Compound; Case; Theory; Remark; Quadrupole coupling C_Q of ⁶⁷Zn [MHz]
amorphous indium zinc oxide with an atomic In:Zn ratio of 1:3; Zn atom (bonded to 4 O at 1.93 to 1.98 Å), defect-free, quenched sample 4; LAK on r²SCAN geometries; "such values missed their lab check; a learned potential made the glass"; 17.4